- O2 molecule at an interstitial site in amorphous InGaZnO with an In:Ga:Zn ratio of 2:3:1, next to a void, where at charge 0 it settles as triplet-state O2, both O atoms lacking metal bonds, Fermi level at the bottom of the conduction band, O2 gas as the reference state: DFT (r2SCAN) (remark: a learned potential made the glass; not checked against measurements, and a related check on crystals missed; without dispersion; one site in one model; includes a lasting rearrangement of the glass) E_f (q = -1) 0.27 eV
- polar o-Hf0.5Zr0.5O2 with 3.12% of the cations replaced by Mg and 1.56% of the O sites left vacant as compensation, on a (001) polar-phase template at -1% epitaxial strain, in its own energetically favored orientation, one Zr16Hf15MgO63 quasirandom configuration: DFT (r2SCAN) (remark: not checked against measurements) calculated VBM–CBM gap (counting any defect levels) 4.2 eV
- atomic F adsorbed on bare Ir(111), coverage 0.98 per nm²: vdW-DF2 (remark: the same calculation in r2SCAN+rVV10 missed its lab check) adsorption energy, defined as E(adsorbate/surface) − E(surface) − E(free adsorbate) -3.41 eV, energy of adsorption from half an isolated F2 molecule -2.50 eV
- Ru(chd)(CO)3 adsorbed on Ru(0001) precovered with 3.8 NH per nm², 1.59 nm² cell, chd: 1,3-cyclohexadiene: rev-vdW-DF2 (remark: this method missed its lab check on clean surfaces) energy of adsorption (negative = exothermic) -3.24 eV, ΔΔE_ads vs. clean surface (positive = weaker binding) 0.49 eV
- the reaction OBO* → BO* + O* on Mo(321): RPBE//rev-vdW-DF2 (remark: not checked against measurements) reaction energy for separately adsorbed reactants and products -0.16 eV
- unpassivated silicon (100) in the p(2×2) tilted-dimer structure, Si atom (in C6H15O3Si; bonded to H and 3 O) of reacted Si(OEt)4 (split into C6H15O3Si (on Si) and C2H5O (on Si)), θ = 0.85 nm⁻²: PBEsol ΔSCF on r2SCAN+rVV10 geometries (remark: not checked against measurements; other products may be lower) core-level Si 2p3/2 binding-energy shift (relative to Si bonded to 4 O in gaseous Si(OEt)4) 0.55 eV
- C [Fd-3m], substitutional Sc (Sc_C), q = -1, defect density 1×10²⁰ cm⁻³, without phonon-carrier scattering: r2SCAN + T-matrix and Boltzmann transport (remark: this method missed its lab check on dopants that give free carriers) average defect scattering rate of 4 THz phonons from the force-constant difference alone 5.2 ns⁻¹, average defect scattering rate of 6 THz phonons from the force-constant difference alone 97 ns⁻¹, average defect scattering rate of 8 THz phonons from the force-constant difference alone 730 ns⁻¹, average defect scattering rate of 12 THz phonons from the force-constant difference alone 100 ns⁻¹, average defect scattering rate of 16 THz phonons from the force-constant difference alone 190 ns⁻¹, average defect scattering rate of 24 THz phonons from the force-constant difference alone 130 ns⁻¹
- interstitial H at the coincidence interface of RuAl(110) with Ti-terminated TiN(111), 1 solute per 1.64 nm², 13:21 surface unit cell match, twist angle 11.3°, TiN strain 1.7% and -1.2%: DFT (PBEsol) (remark: not checked against measurements; an idealized interface, with no sites tried inside the TiN) ground-state-site segregation energy from an interstitial site in bulk RuAl (negative if energetically favourable) -0.64 eV